## amorphous mixed oxide of indium, gallium and zinc in the atomic proportions 1:2:1, Zn atom (neighbours O at 1.92, 2.02, 2.05 and 2.43 Å; H at 1.70 Å; nearest metal Ga at 3.13 Å; 1.7 Å from the defect) at interstitial H (charge 0; as H on metal; nearest metals Zn at 1.7 Å, Ga at 2.5 Å, Ga at 2.8 Å, Ga at 2.9 Å and In at 2.9 Å)
HSE06 on r2SCAN geometries results
remark: a learned potential made the glass; this form is never the stable one in HSE06
site-projected s spin magnetisation (PAW sphere): 0.010 electrons
α minus β p-electron population in the atom's PAW sphere: 0.026 electrons
atomic d spin population ρ_d within the PAW radius: 0.062 electrons

## bare, unpassivated (001) surface of the C54 polymorph of TiSi2, surface Ti atom (bonded to H and 7 Si, and to C of the adsorbate; level with the adsorbate-free surface's top heavy atom) beside intact adsorbed SiMe3(NHSiMe3), surface concentration Γ = 0.64 nm⁻²
r2SCAN ΔSCF on r2SCAN+rVV10 geometries results
remark: its lab check passed, but had no case like this; the thin slab distorts; the surface is metastable, as it has a lower form; its calibration, in a metal, may not carry over; a bond of the surface opens
Ti 2p3/2 core-level binding energy (CLBE, Fermi-level reference, aligned to one measured peak): 453.92 eV